1. Hf4Zr2GaBi2 (space group Amm2): PET-OMAD-S (machine-learned potential) Θ_D (elastic) 242.4 K
2. GaCoRhMn (space group F4̄3m): r2SCAN Θ_D (elastic) 438.7 K